Computed values

[r²SCAN+rVV10] HgSn₂As₂ [R3̄m]: theoretical density = 7.92 g/cm3, energy relative to competing phases = 60 meV/atom, cohesive energy per atom = 2.77 eV/atom, Fermi-level density of states = 0.32 per eV per atom
[r2SCAN meta-GGA] LaEuAlO4 [I4mm]: theoretical density = 7.22 g/cm3, energy relative to competing phases = 7 meV/atom, cohesive energy per atom = 6.45 eV/atom
[r2SCAN meta-GGA] Ba₃Cd₂Sb₄ [C2/m]: theoretical density = 5.83 g/cm3, cohesive energy per atom = 3.02 eV/atom, Fermi-level density of states = 0.113 per eV per atom
[r2SCAN meta-GGA] OsPt₄ [R3̄m]: theoretical density = 21.47 g/cm3, energy relative to competing phases = 42 meV/atom, cohesive energy per atom = 6.13 eV/atom, Fermi-level density of states = 1.21 per eV per atom
[r²SCAN+rVV10] rhombohedral K2Sn2O3 [R-3m]: theoretical density = 4.16 g/cm3, energy relative to competing phases = 8 meV/atom, cohesive energy per atom = 4.10 eV/atom; vs observed: density = 3.98 g/cm³ (rhombohedral)
[r2SCAN meta-GGA] Rh2SnAs [P21/c]: theoretical density = 9.83 g/cm3, energy relative to competing phases = -62 meV/atom, cohesive energy per atom = 4.83 eV/atom, Fermi-level density of states = 0.18 per eV per atom
[r²SCAN+U] Cu₃ZnV₄O₁₄ [P1]: theoretical density = 3.87 g/cm3, energy relative to competing phases = 1 meV/atom
[r2SCAN meta-GGA] LiGeBO₄ [I4̄]: theoretical density = 3.67 g/cm3, energy relative to competing phases = -16 meV/atom, cohesive energy per atom = 5.55 eV/atom